Calculated properties

Formula; Symmetry; Case; Method; Result
NaMgBO3; P-1; -; HSE06+BSE; "binding energy of the first direct exciton 1.075 eV; n at 589 nm including e–h interaction 1.678"
monoclinic Na2H2ClF3; Pm, #6; (001) in-plane biaxial strain of +4.5%, no out-of-plane cell relaxation; HSE06+BSE; "binding energy of the first direct exciton 1.647 eV; photon energy of the first optically allowed exciton resonance 4.511 eV; n at 589 nm including e–h interaction 1.462"